HfCpN adsorbed on Hf/N-terminated HfN(100) / rev-vdW-DF2 (remark: the program warned about an electronic state) / minimum adsorbate–surface Hf–N distance 2.15 Å / minimum Hf(ads)-Hf(surf) bond distance 2.99 Å / minimum adsorbate–surface C–Hf distance 2.79 Å / minimum adsorbate–surface N–Hf distance 1.95 Å / longest intra-adsorbate Hf-C bond length 2.65 Å / longest C-C bond length in the adsorbate 1.43 Å